First-principles data

* glassy InGaZnO4, O atom (bonded to 2 Ga and 1 Zn at 1.85 to 1.98 Å), defect-free, quenched sample 1: HSE06 on r²SCAN geometries (remark: such values missed their lab check; a learned potential made the glass) ¹⁷O quadrupole coupling constant (C_Q) 5.39 MHz